First-principles data

Calculations on FeOCl·H2O (P2_1) with r2SCAN+rVV10 yield a formation energy per atom of -1.2 eV per atom. With r2SCAN, we obtain for FeO (P4_2/mmc) a transport spin polarization for the optimal current direction of 69 %, a maximum altermagnetic spin splitting of 1.50 eV, an avg. altermagnetic splitting ΔE_avg of 0.507 eV and an energy of the lowest non-altermagnetic order relative to the lowest altermagnetic order of 45.0 meV per magnetic atom. Calculations on Rb2Ge4O9 (C2/m) with r2SCAN yield a calculated E_g of 2.9 eV. Calculations on Ag3AsO4 (P-43n) with HSE06 yield a magnetic moment of 0.0 μ_B/atom. With r2SCAN, we obtain for ScOsGa2 (P4/mmm) a mass per unit volume of 9.62 g/cc, a cohesive energy of 4.76 eV per atom and an electronic DOS g(E_F) of 0.44 per eV per atom. Calculations on LaNi3Mn4O12 (P1) with r2SCAN (remark: the magnetic order is undecided) yield a maximum local magnetic moment of 2.64 μB, a μ_0M_s of 0.00 T and a magnetic energy difference ΔE = E_other − E_FM (lowest-energy other order) of -74.2 meV per magnetic atom. With r2SCAN, we obtain for Ru3Al2B2 (Cmmm) an average volume per atom of 11 Å³/atom. Calculations on Rb3Y4Sb3S12 (P-1) with r2SCAN+rVV10 yield a calculated E_g of 2.1 eV.